Computed values

r2SCAN ΔSCF gives the lanthanum-fluorine pair (LaHf–FO) in monoclinic hafnium oxide (space group P2$_{1}$/c) (charge -2, on the O site with 3 Hf at 2.04 to 2.14 Å, atom: F with 3 Hf at 2.07 to 2.74 Å, 2 O at 2.29 to 2.44 Å and 1 La at 2.42 Å, part of the defect) (remark: such values missed their lab check, which had only other elements) a core-level F 1s binding-energy shift (relative to F on O's site at charge +1) of -1.68 eV, an initial-state part of the F 1s shift (relative to F on O's site at charge +1) of -1.27 eV and a final-state (screening) part of the F 1s shift (relative to F on O's site at charge +1) of -0.41 eV.
r2SCAN ΔSCF on r2SCAN+rVV10 geometries gives an F atom (bonded to C, and to Si of the surface) of intact adsorbed CF4 on clean β-Si$_{3}$N$_{4}$(0001) slab (coverage 0.67 per nm²) (remark: not checked against measurements; the surface is metastable, as it has a lower form; at best metastable, as a reacted form is lower) a core-level F 1s binding-energy shift (relative to F bonded to C in gaseous CF4) of -0.29 eV, an initial-state part of the F 1s shift (relative to F bonded to C in gaseous CF4) of 2.07 eV and a final-state (screening) part of the F 1s shift (relative to F bonded to C in gaseous CF4) of -2.36 eV.
PBEsol ΔSCF on r2SCAN+rVV10 geometries predicts that an F atom (bonded to W; one of 3 alike) of intact adsorbed WF6 on hydroxylated (-111) surface of monoclinic ZrO$_{2}$ with 4.5 bridging OH groups per nm² (coverage 0.75 per nm²) (remark: not checked against measurements; a bond of the surface opens; less sure, as electrons probably drifted into a level that the hole pulls down) has a core-level F 1s binding-energy shift (relative to F bonded to W in gaseous WF6) of -3.44 eV.